Task: estimate the DFT-HSE06 result for near-interface oxygen vacancy in a-Hf0.5Zr0.5O2/a-SiO2 (1.2 Å into the a-Hf0.5Zr0.5O2 from interface 1) (remark: one site in one model; a metastable level; this method missed its lab check).
Answer: (+1/0) charge transition level above the a-Hf0.5Zr0.5O2 VBM 3.77 eV